{"compound": "HfSe2 (0001) [P-3m1] grown on MgGeP2 (110) [I-42d]", "method": "r²SCAN+rVV10", "work of separation [J/m²]": 0.23, "shortest distance across [Å]": 3.18, "interface dipole [eV]": -0.05}
{"compound": "HfO2 (111) [Fm-3m] grown on Ca5P3O12F (0001) [P63/m]", "method": "r²SCAN+rVV10", "work of separation [J/m²]": 0.79, "shortest distance across [Å]": 2.16, "interface dipole [eV]": 1.53}
{"compound": "Pd (111) on an YVO4 (100) (zircon type) substrate", "method": "r²SCAN+rVV10", "remark": "this method failed a lab check: a work of adhesion's change between two substrates", "work of separation [J/m²]": 0.89, "work of adhesion (at most twice the metal's surface energy) [J/m²]": 0.89, "contact angle [degrees]": 122}
{"compound": "LaYO3 (100) [Pnma] grown on BiOI (001) [P4/nmm]", "method": "r²SCAN+rVV10", "work of separation [J/m²]": 0.32, "shortest distance across [Å]": 3.09, "interface dipole [eV]": 0.11}
{"compound": "SmSI (0001) [R-3m] grown on Ga2AsP (100) [P-4m2] [zincblende (110)]", "method": "r²SCAN+rVV10", "work of separation [J/m²]": 0.21, "shortest distance across [Å]": 3.68, "interface dipole [eV]": -0.30}
{"compound": "CaCrO4 (101) [I41/amd] grown on GaAs (110) [F-43m]", "method": "r²SCAN+rVV10", "work of separation [J/m²]": 0.60, "shortest distance across [Å]": 1.98, "interface dipole [eV]": 1.19}
{"compound": "CoAl (111) [Pm-3m] grown on CaGeN2 (110) [I-42d]", "method": "r²SCAN+rVV10", "remark": "this method failed a lab check: work of separation", "work of separation [J/m²]": 2.70}
{"compound": "La2O2S (0001) [P-3m1] grown on Ca4As2O (101) [I4/mmm]", "method": "r²SCAN+rVV10", "work of separation [J/m²]": 0.82, "shortest distance across [Å]": 2.18, "interface dipole [eV]": 0.27}
{"compound": "SiO2 (001) [I-42d] grown on AgLaOS (001) [P4/nmm]", "method": "r²SCAN+rVV10", "work of separation [J/m²]": 0.51, "shortest distance across [Å]": 2.12, "interface dipole [eV]": 1.48}
{"compound": "Pt (001) on a SrF2 (110) (fluorite type) substrate", "method": "r²SCAN+rVV10", "remark": "this method failed a lab check: a work of adhesion's change between two substrates", "work of separation [J/m²]": 0.59, "work of adhesion (at most twice the metal's surface energy) [J/m²]": 0.59, "contact angle [degrees]": 140}
{"compound": "Pnma Ir2Si(010) on P63/mmc MoS2(0001)", "method": "r²SCAN+rVV10", "remark": "this method failed a lab check: work of separation", "work of separation [J/m²]": 1.34}
{"compound": "Ni3Ge (110) [Pm-3m] grown on NbN (10-10) [P-6m2]", "method": "r²SCAN+rVV10", "work of separation [J/m²]": 3.22, "shortest distance across [Å]": 1.89, "contact potential [eV]": -1.08}
{"compound": "Ag (001) on an Al-terminated Ti3AlC2 (0001) (312 MAX type) substrate", "method": "r²SCAN+rVV10", "work of separation [J/m²]": 2.25, "work of adhesion (at most twice the metal's surface energy) [J/m²]": 2.25, "contact angle [degrees]": 43, "spacing [Å]": 2.01}
{"compound": "R-3m B(10-11) on P-3m1 CaMg2As2(0001)", "method": "r²SCAN+rVV10", "work of separation [J/m²]": 1.83, "shortest distance across [Å]": 2.17, "interface dipole [eV]": 1.75}
{"compound": "ZrSiSe (001) [P4/nmm] grown on PdCoO2 (01-15) [R-3m]", "method": "r²SCAN+rVV10", "work of separation [J/m²]": 1.48, "shortest distance across [Å]": 2.34, "contact potential [eV]": 0.64}
{"compound": "F-43m AlAs(110) on P-4m2 InGaAs2(112) [zincblende (110)]", "method": "r²SCAN+rVV10", "work of separation [J/m²]": 1.71, "shortest distance across [Å]": 2.45, "interface dipole [eV]": 0.04}